Calculated properties

According to HSE06 on r2SCAN geometries, an O atom (bonded to 2 In and 2 Zn at 1.99 to 2.09 Å) in melt-quenched amorphous InGaZnO4 (quench rate 270 K/ps) (pristine, quenched model 3) (remark: such values missed their lab check; a learned potential made the glass) has an oxygen-17 quadrupolar coupling C_Q of -2.58 MHz.